DFT results

LiSrB₉O₁₅ (#161) / HSE06 / calculated smallest valence-to-conduction band separation at the same k-point: 7.46 eV / calculated Eg (with SOC): 7.46 eV